Computed values

Q: What does DFT (PBEsol) give for the V_{N}⁰ defect (site 1 of 5) in ordered Sc₀.₃₇₅In₀.₃₇₅Ga₀.₂₅N in C2/m (48-atom supercell, referenced to the pure elements)?
A: The defect formation enthalpy ΔHf is 2.27 eV.

Task: estimate the DFT (PBEsol) result for the Oᵢ⁰ defect in manganese iron germanide (MnFe₆Ge) in P6̄m2 (24-atom supercell, referenced to the pure elements) (remark: doubtful).
Answer: defect formation enthalpy ΔHf -0.07 eV

Q: What does DFT (LDA) give for the V_{Nb}⁰ defect in NbTeBr₃ in P2/c (40-atom supercell, referenced to the pure elements) (remark: doubtful: it includes the strain energy of another functional's geometry)?
A: The defect formation enthalpy ΔHf is 3.96 eV.

Task: estimate the hybrid DFT (HSE06) result for the In_{As}⁰ defect (site 2 of 3) in ordered In₀.₂Al₀.₈As₀.₆Sb₀.₄ in Cm (30-atom supercell, referenced to the pure elements) (remark: doubtful: it includes the strain energy of another functional's geometry).
Answer: defect formation enthalpy ΔHf 3.69 eV

Q: What does HSE06+D3(BJ) give for the S_{Sn}⁰ defect in TiSnS₂Se₂ in P3̄m1 (54-atom supercell, referenced to the pure elements) (remark: doubtful: it includes the strain energy of another functional's geometry)?
A: The defect formation enthalpy ΔHf is 2.50 eV.

Q: What does DFT (PBEsol) give for the V_{In}⁰ defect (next to 1 N) in In₆NPSb₄ in Pmm2 (24-atom supercell, referenced to the pure elements)?
A: The defect formation enthalpy ΔHf is 2.43 eV.

Q: What does DFT (PBEsol) give for the V_{Ga}⁰ defect (5-fold site) in La-Ir-Pd-Ga compound LaIrPdGa₂ in P4/nmm (30-atom supercell, referenced to the pure elements)?
A: The defect formation enthalpy ΔHf is 2.16 eV.

Task: estimate the PET-MAD-S 1.6 (machine-learned potential) result for a neutral Ga vacancy in LaGa3 in P63/mmc (24-atom cell, Ga-rich).
Answer: defect formation enthalpy ΔHf 0.90 eV

Task: estimate the DFT (LDA) result for the V_{Zn}⁰ defect in ordered Cd₀.₇₅Zn₀.₂₅Se in Amm2 (32-atom supercell, referenced to the pure elements).
Answer: defect formation enthalpy ΔHf 3.19 eV

Q: What does DFT (r2SCAN) give for the V_{Si}⁰ defect in calcium iridium silicide (Ca₂IrSi) in R3m (28-atom supercell, referenced to the pure elements)?
A: The defect formation enthalpy ΔHf is 2.40 eV.

Q: What does DFT (PBEsol) give for the Hᵢ⁰ defect in La-Sc-Sn compound La₉ScSn₂ in P4/mmm (24-atom supercell, referenced to the pure elements)?
A: The defect formation enthalpy ΔHf is -0.91 eV.

Q: What does DFT (PBEsol) give for a neutral Fe vacancy (site 2 of 3) in ScFe12 in Immm (26-atom cell, Fe-rich) (remark: doubtful: it relaxed to a cell whose proportions differ from the given one's by over 8%)?
A: The defect formation enthalpy ΔHf is 2.09 eV.